{"formula": "NbPt₂S₆Se₂Ta", "sg": "Cm", "xc": "HSE06+D3(BJ)", "calculated band gap [eV]": 0.00}
{"formula": "CdMg₂Se₄Zn", "sg": "I4̄2m", "case": "with the lattice vectors of Mg₂CdZnS₄", "xc": "r2SCAN+rVV10", "calculated band gap [eV]": 2.72}
{"formula": "BaGeSrZn", "sg": "R3m", "xc": "r2SCAN+D3(BJ)", "calculated band gap [eV]": 0.00}
{"formula": "Ge₄TaV", "sg": "C2/m", "case": "at 10 GPa", "xc": "DFT-HSE06", "calculated band gap [eV]": 0.00}
{"formula": "Pb₃SeSnTe₃", "sg": "P4/mmm", "case": "(001) biaxial strain, ε = +3%", "xc": "DFT-HSE06", "calculated band gap [eV]": 0.37}
{"formula": "K₄Pb₂S₂SeTe", "sg": "Pm", "xc": "r2SCAN+rVV10", "calculated band gap [eV]": 1.41}
{"formula": "RuV₃", "sg": "Pm3̄n", "xc": "HSE12s", "calculated band gap [eV]": 0.00}
{"formula": "dreyerite (bismuth orthovanadate)", "case": "(001) biaxial strain, ε = +0.75%", "xc": "DFT-PBEsol", "calculated band gap [eV]": 2.61}